DFT results

crystal & case & method & remark & result \\
\hline
clean monoclinic ZrO2(-111) substrate after SiCl4 adsorption & coverage 0.75 per nm², reacted: split into SiCl3 (on O and Zr) and Cl (on Zr), 1 Si-Cl bond opened & HSE06-D3//r²SCAN+rVV10 & not checked against measurements; other products may be lower & reactive adsorption energy from the gas (negative if exothermic) -3.15 eV \\
NO/Mo(110) & slab cell with a surface area of 1.12 nm² & RPBE//rev-vdW-DF2 & lies above a mixture of thinner and denser layers in rev-vdW-DF2 & mean adsorption energy per adsorbate (negative if bound) (16.0 per nm²) -1.48 eV \\
initially clean Cu(110) after adsorption of 16.7 O atoms per nm² & 0.72 nm² slab cell & r²SCAN+rVV10 & a rebuilt layer, which a real surface needn't reach; r2SCAN+rVV10's magnetism here may be an artefact & mean Bader charge (added O bonded to 4 Cu, with at least one of those over 0.6 Å above it) -1.10 e; mean O-Cu bond length (added O bonded to 4 Cu, with at least one of those over 0.6 Å above it) 1.918 Å \\
hydroxylated m-HfO2(001) (7.6 bridging OH/nm²) after adsorption of 5.7 HF/nm² & 1.05 nm² slab cell & RPBE//r²SCAN+rVV10 & a rebuilt layer, which a real surface needn't reach & shift of the vacuum level from the unmodified surface (against the potential deep in the slab) -0.24 eV \\
clean β-Si3N4(0001) surface & surface N atom (bonded to Si, and to W of the adsorbate; 0.1 Å below the adsorbate-free surface's top heavy atom) beside reacted WF6 (split into F4W (on N and Si) and 2 × F (on Si)), adsorbate coverage of 0.67 per nm² & HSE06 ΔSCF on r²SCAN+rVV10 geometries & its lab check passed, but had no case like this; the surface is metastable, as it has a lower form; other products may be lower; less sure, as electrons probably drifted into a level that the hole pulls down & core-level N 1s binding energy (from the vacuum level of the adsorbate-free surface, calibrated to one measured line) 404.67 eV; core-level N 1s binding-energy shift (relative to the substrate's own line) 2.01 eV \\
an O vacancy with added 2 H near the interface of amorphous Al2O3 on amorphous InGaZn4O7 & 0.7 Å into the amorphous Al2O3 from interface 1 & TASK & one site in one model; one charge is only metastable; the passivant doesn't stay bonded at the defect; includes a wider rearrangement of the stack; the same calculation in HSE06 missed its lab check & transition level above valence band of amorphous InGaZn4O7 (+4/+3) 3.28 eV; transition level above valence band of amorphous InGaZn4O7 (+3/+2) -0.02 eV \\
one gallium atom incorporated on the silicon sublattice of NiSi at 2.5 Å below the Ni/Si-terminated (111) face & c > a > b cell setting & r²SCAN+rVV10 on rescaled rev-vdW-DF2 geometries & the same calculation in rev-vdW-DF2 missed its lab check on pure metals & substitution energy (Ga taken from gaseous GaH3 minus 3/2 H2, Si returned to solid Si) -1.22 eV; segregation energy (from the like site 4.9 Å deep, negative if this site is favored) 0.10 eV \\
a (110) superlattice of rutile TiO2 and ZrO2 & 3 and 1 cation planes in turn, stress-free, space group P1, the ideal rutile cell's axes a ≤ b & DFT (LDA) & the same calculation in PBEsol on the r2SCAN+rVV10 structure missed its lab check; the rutile cell can't hold a distortion that may lower it; functionals give different space groups & optical permittivity along a 6.41; optical permittivity along b 6.41; optical permittivity along c 7.57 \\